formula	symmetry	system	method	result
Mn<sub>2</sub>FeB<sub>2</sub>	P4/mbm	(1 1 0)-oriented surface, outermost layer half a plane of B, subsurface Mn and, on the other side, outermost layer half a plane of B, subsurface Mn<sub>2</sub>B<sub>2</sub>	DFT (r2SCAN)	mean surface energy 3.12 J/m²; mean tensile surface stress averaged over directions 2.5 N/m
PrPdPb	P-62m	(0001)-oriented surface, outermost layer Pr<sub>3</sub>Pd, subsurface Pd<sub>2</sub>Pb<sub>3</sub> and, on the other side, outermost layer Pd<sub>2</sub>Pb<sub>3</sub>, subsurface Pr<sub>3</sub>Pd	DFT (r2SCAN)	mean surface energy 1.19 J/m²; mean tensile surface stress averaged over directions 0.7 N/m
BiZnF<sub>6</sub>	P-31c	(10-11)-oriented surface, outermost layer F, subsurface F, F and Bi and, on the other side, outermost layer F, subsurface F, ZnF and Bi	DFT (r2SCAN)	mean surface energy 0.32 J/m²; mean tensile surface stress averaged over directions -0.2 N/m
Sr2Rh3Ir	R-3m	(0001) surface, ending in Ir over Sr and, on the other side, ending in Sr over 3 Rh	DFT (r2SCAN)	mean surface energy 1.37 J/m²; mean tensile surface stress averaged over directions 2.1 N/m
LaFeGe3	I4mm	(101) surface, ending in La over Ge and, on the other side, ending in Ge over Ge and Fe	DFT (r2SCAN)	mean surface energy 1.17 J/m²; mean tensile surface stress averaged over directions 1.0 N/m
TeSe5	C2	(20-1) surface, ending in half a plane of Se over Se and Se	r²SCAN+rVV10	mean surface energy 0.24 J/m²; mean tensile surface stress averaged over directions 0.3 N/m
Zr<sub>3</sub>O	R32	(11-26)-oriented surface, outermost layer half a plane of O, subsurface 3 Zr	DFT (r2SCAN)	mean surface energy 1.81 J/m²; mean tensile surface stress averaged over directions 1.8 N/m
Gd<sub>4</sub>Al<sub>4</sub>O<sub>11</sub>	Pm	(1 0 0)-oriented surface, outermost layer 2 O, subsurface Gd<sub>2</sub>Al<sub>2</sub> and, on the other side, outermost layer 2 O, subsurface O, Gd<sub>2</sub>Al<sub>2</sub>, O, 2 O, 2 O and O	DFT (r2SCAN)	mean surface energy 1.61 J/m²; empty surface states below conduction bottom 0.54 eV; mean tensile surface stress averaged over directions 2.5 N/m
In<sub>5</sub>SnSb<sub>3</sub>Te	P1	(2 0 3)-oriented surface, outermost layer In<sub>5</sub>SnSb<sub>3</sub>Te, subsurface In<sub>5</sub>SnSb<sub>3</sub>Te	r²SCAN+rVV10	mean surface energy 0.53 J/m²; mean tensile surface stress averaged over directions 0.4 N/m
V<sub>6</sub>Ni<sub>16</sub>Si<sub>7</sub> G-phase	-	(1 1 1)-oriented surface, outermost layer 3 V, subsurface 3 Ni and, on the other side, outermost layer 3 Ni, subsurface Ni<sub>2</sub>Si<sub>4</sub>	DFT (r2SCAN)	mean surface energy 2.27 J/m²; mean tensile surface stress averaged over directions 1.2 N/m
Sr<sub>4</sub>Ca<sub>3</sub>Mg	P4/mmm	(1 0 1)-oriented surface, outermost layer Sr, subsurface Sr and, on the other side, outermost layer Ca, subsurface Ca	DFT (r2SCAN)	mean surface energy 0.52 J/m²; mean tensile surface stress averaged over directions 0.2 N/m
Mg<sub>2</sub>Cd<sub>2</sub>Te<sub>3</sub>Se	C2	(1 1 -1)-oriented surface, outermost layer Mg, subsurface Te and, on the other side, outermost layer MgCdTeSe, subsurface CdTe	r²SCAN+rVV10	mean surface energy 0.46 J/m²; mean tensile surface stress averaged over directions 0.2 N/m
BaCu2SnS4	P3121	(10-10) surface, ending in half a plane of S over Sn, S and Cu and, on the other side, ending in half a plane of S over S and CuS	DFT (r2SCAN)	mean surface energy 0.56 J/m²; mean tensile surface stress averaged over directions 0.2 N/m
Sc<sub>2</sub>Ni	Fd-3m	(1 1 1)-oriented surface, outermost layer 3 Sc, subsurface Ni and, on the other side, outermost layer Ni, subsurface 3 Sc	DFT (r2SCAN)	mean surface energy 1.43 J/m²; mean tensile surface stress averaged over directions 1.5 N/m
ScHf<sub>3</sub>Si<sub>4</sub>	Pm	(0 0 1)-oriented surface, outermost layer Sc, subsurface Si and, on the other side, outermost layer Hf, subsurface Si, Si, Hf and Hf	DFT (r2SCAN)	mean surface energy 2.21 J/m²; mean tensile surface stress averaged over directions 0.1 N/m
In<sub>4</sub>SbAs<sub>3</sub>	P-43m	(1 1 1)-oriented surface, outermost layer 3 In, subsurface In and, on the other side, outermost layer SbAs<sub>3</sub>, subsurface In	r²SCAN+rVV10	mean surface energy 0.91 J/m²; mean tensile surface stress averaged over directions 0.4 N/m
SrAgGa	P-6m2	(10-10)-oriented surface, outermost layer half a plane of Sr, subsurface Ag and, on the other side, outermost layer half a plane of Sr, subsurface Ga	DFT (r2SCAN)	mean surface energy 0.94 J/m²; mean tensile surface stress averaged over directions 0.4 N/m
6H-SrIrO<sub>3</sub>	C2/c	(1 1 0)-oriented surface, outermost layer half a plane of O, subsurface Ir (out of SrIr) and SrIr and, on the other side, outermost layer Sr (out of SrIr), subsurface O, half a plane of O and O	DFT (r2SCAN)	mean surface energy 1.27 J/m²; mean tensile surface stress averaged over directions 0.2 N/m
Mg2SnSiAs4	I-4	(001) surface, ending in half a plane of MgSn over 2 As	r²SCAN+rVV10	mean surface energy 0.95 J/m²; filled surface states above valence top 0.39 eV; empty surface states below conduction bottom 0.27 eV; mean tensile surface stress averaged over directions 1.1 N/m
NbS	P-6m2	(0001)-oriented surface, outermost layer Nb, subsurface S and, on the other side, outermost layer S, subsurface Nb	DFT (r2SCAN)	mean surface energy 1.32 J/m²; mean tensile surface stress averaged over directions 1.6 N/m
Zr<sub>6</sub>FeAl<sub>2</sub>	P-62m	(0001)-oriented surface, outermost layer Zr<sub>3</sub>Fe, subsurface Zr<sub>3</sub>Al<sub>2</sub> and, on the other side, outermost layer Zr<sub>3</sub>Al<sub>2</sub>, subsurface Zr<sub>3</sub>Fe	DFT (r2SCAN)	mean surface energy 1.79 J/m²; mean tensile surface stress averaged over directions 1.7 N/m
Ta<sub>3</sub>Zn<sub>2</sub>N	P4<sub>1</sub>32	(1 0 0)-oriented surface, outermost layer half a plane of TaN, subsurface Zn	DFT (r2SCAN)	mean surface energy 2.84 J/m²; mean tensile surface stress averaged over directions 2.3 N/m
Na<sub>14</sub>LiBa<sub>14</sub>N<sub>6</sub>	Fm-3m	(1 0 0)-oriented surface, outermost layer 4 Na, subsurface Ba, 4 Na and 4 Na and, on the other side, outermost layer Ba, subsurface N	DFT (r2SCAN)	mean surface energy 0.27 J/m²; mean tensile surface stress averaged over directions 0.2 N/m
hexagonal FeGe	P6/mmm	(10-11) surface, ending in 2 Fe over Ge and, on the other side, ending in Ge over FeGe	DFT (r2SCAN)	mean surface energy 1.54 J/m²; mean tensile surface stress averaged over directions 1.0 N/m